Formula	Space group	System	Functional	Remark	Surface energy per unit area [J m⁻²]
Rh5Pd	#123	(101) surface plane, d_slab = 10.4 Å	PET-MAD-S 1.6 (machine-learned potential)	-	2.39
Y2C	#227	(001) surface plane, d_slab = 10.2 Å	LDA	doubtful: it includes the strain energy of another functional's geometry	1.15
CsAuSe3	#15	(001) surface plane, d_slab = 7.1 Å	HSE06	-	0.06
Ti2Cr2C3	C2/m	(001) surface, 9.6 Å film	r2SCAN	doubtful: the cells may be in different spin or electronic states, so their differences needn't come from the stated change	1.93
PdAu2Al6	#71	(100) surface plane, d_slab = 4.2 Å	LDA	doubtful: it includes the strain energy of another functional's geometry	1.38
AuCu3In	Imma	(001) surface, 19.1 Å film	HSE06	doubtful: it includes the strain energy of another functional's geometry	1.10
Al3B2As5	#160	(11-20) surface plane, d_slab = 7.5 Å	r²SCAN+D3(BJ)-ATM	-	0.77
PbSn2SSe2	#139	(110) surface plane, d_slab = 8.9 Å	PET-OMat-S (machine-learned potential)	-	0.20
Fe2Al	#164	(0001) surface plane, d_slab = 12.7 Å	MEAM (force field)	-	1.89
YSc5S6	C2/m	(010) surface, 11.0 Å film	AM05	doubtful: it includes the strain energy of another functional's geometry	1.09
V6Ga2C	I4/mmm	(101) surface, 17.6 Å film	LDA	doubtful: it includes the strain energy of another functional's geometry	2.78
YIr2O6	#162	(11-20) surface plane, d_slab = 7.8 Å	MACE-MPA-0 (machine-learned potential)	not the ground state	1.25
Y2Au2Pb	#136	(100) surface plane, d_slab = 7.9 Å	r2SCAN	-	1.16
MnFeNi2	#47	(110) surface plane, d_slab = 8.1 Å	r2SCAN	not the ground state; doubtful: it includes the strain energy of another functional's geometry	1.79
RbAu3Si	#160	(11-20) surface plane, d_slab = 13.6 Å	SevenNet-0 (machine-learned potential)	-	0.39
Pb3Sn2S2Se3	#160	(11-20) surface plane, d_slab = 6.3 Å	LDA	doubtful: it includes the strain energy of another functional's geometry	0.51
Au3AgIn5	#119	(100) surface plane, d_slab = 9.2 Å	WC	doubtful: it includes the strain energy of another functional's geometry	0.81
Ir3Rh	#221	(111) surface plane, d_slab = 13.2 Å	MS1	doubtful: it includes the strain energy of another functional's geometry	2.61
Ti2GaC MAX phase	P63/mmc	(10-10) surface, 7.9 Å film	r2SCAN	-	2.67
FrLuS2	R-3m	(11-20) surface, 4.0 Å film	r²SCAN+SOC	-	0.34
ScZrRuAg	P4mm	(110) surface, 9.0 Å film	HSEsol+SOC	doubtful: it includes the strain energy of another functional's geometry	1.64
TlFeS2	#12	(100) surface plane, d_slab = 10.1 Å	HSE06	not the ground state; doubtful: it includes the strain energy of another functional's geometry	0.08
CaInN	#129	(100) surface plane, d_slab = 10.9 Å	optB88-vdW	doubtful: it includes the strain energy of another functional's geometry	0.99
Ti3VC2P2	P3m1	(11-20) surface, 6.2 Å film	WC	doubtful: it includes the strain energy of another functional's geometry	2.69
MgZnO2	#51	(100) surface plane, d_slab = 14.8 Å	vdW-DF2	doubtful: it includes the strain energy of another functional's geometry	0.64
Pd8Au2Te	#12	(110) surface plane, d_slab = 7.8 Å	r²SCAN+SOC	doubtful: it includes the strain energy of another functional's geometry	1.47
YInSnBr6	#149	(11-20) surface plane, d_slab = 11.1 Å	LDA	doubtful: it includes the strain energy of another functional's geometry	0.31
AgIn4	#87	(001) surface plane, d_slab = 9.8 Å	N12	doubtful: the cells may differ in a second way, such as a distortion that only some of them made, so their differences needn't come from the stated change	0.42
Y4CuIn	P21/m	(010) surface, 10.4 Å film	PBEsol	-	1.21
LiC2HO2	#2	(010) surface plane, d_slab = 9.4 Å	r2SCAN	-	0.34
ScPtAgZn	F-43m	(110) surface, 6.8 Å film	LDA	doubtful: it includes the strain energy of another functional's geometry	1.72
inverse Heusler Fe2CoAl	-	(110) surface plane, d_slab = 6.0 Å	r2SCAN	-	2.22